Computed values

Calculations on BaPbTc2O8 [C2/m] with DFT-r2SCAN yield a volume per atom of 16.3 A^3/atom. Calculations on Cu3MnSe2S2 [C2] with DFT-r2SCAN yield a volume per atom of 19.4 A^3/atom. With DFT-r2SCAN, we obtain for WMoRh4 [C2/m] a volume per atom of 14.3 A^3/atom. With DFT-r2SCAN, we obtain for B19′ ZrCu martensite a volume per atom of 17.4 A^3/atom. Calculations on Rb3Np2O5F2 [Cmmm] with r2SCAN+U yield a volume per atom of 18.3 A^3/atom. With DFT-r2SCAN, we obtain for La3Au4Zn7 [C2/m] a volume per atom of 20.1 A^3/atom. Calculations on BaSr2Cu2 [P4/mbm] with DFT-r2SCAN yield a volume per atom of 33.1 A^3/atom. Calculations on Hf3Ti2Sb3 [P63/mcm] with DFT-r2SCAN yield a volume per atom of 20.2 A^3/atom. With r2SCAN+rVV10, we obtain for Mg4ZnO4(OH)2 [P-3m1] a volume per atom of 8.8 A^3/atom. Calculations on Cs2PaNp2S6 [C2/m] with r2SCAN+rVV10 yield a volume per atom of 32.6 A^3/atom. Calculations on Cs2Tm2HfS6 [C2/m] with r2SCAN+rVV10 yield a volume per atom of 28.6 A^3/atom. Calculations on Rb2ZnPH [P21/m] with r2SCAN+rVV10 yield a volume per atom of 26.4 A^3/atom.